| formula | symmetry | system | theory | vacuum work function [eV] |
|---|---|---|---|---|
| NiCu5(100) surface | C2/m, monoclinic | 6.1 Å thick layer | r2SCAN | 4.91 |